Computed values

Q: What does r2SCAN+rVV10 give for WXeBr6 [C2/c] (non-spin-polarized)?
A: The B_0 is 10 GPa.

Task: estimate the r2SCAN+rVV10 result for Ti2Fe3Sb2 [R3m].
Answer: B_0 146 GPa

Task: estimate the r2SCAN+rVV10 result for Cs6AuSbTe [P-6].
Answer: enthalpy of formation -0.67 eV/atom

Task: estimate the r²SCAN result for Li5NiSb2 [P-6m2].
Answer: enthalpy of formation -0.55 eV/atom